First-principles data

Compound  Space group  Method  Absorption cross section per unit volume of a small sphere in water from 400 to 700 nm [μm²/μm³]  Absorption cross section per unit volume of a small sphere in water from 700 to 1350 nm [μm²/μm³]
CaYNi₂Al₄  Amm2, No. 38  r²SCAN  18  7.0
Zr4PdPt  P4/mcc  r²SCAN  16  4.1
Sc4Ni2Ir  R-3m  r²SCAN  18  6.8
ScTaPd₁₄  P4/mmm, No. 123  r²SCAN  12  4.7
Sr₂Au₄InSn₃  P4̄m2, No. 115  r²SCAN  22  6.0
Rh4SbAs3  Pm  r²SCAN  12  4.9
Ta14WMo  P4/mmm  r²SCAN  16  5.2
Ta₅Mo₂  P1̄, No. 2  r²SCAN  13  4.8
Ba₂Cu₅Al₅  Amm2, No. 38  r²SCAN  15  5.0
Sr₂PtAu₃In₄  P4̄m2, No. 115  r²SCAN  28  4.2
Li₂MgPd₄Al  R3̄m, No. 166  r²SCAN  25  4.3
Au4SnP10  R3m  r²SCAN  6.4  1.8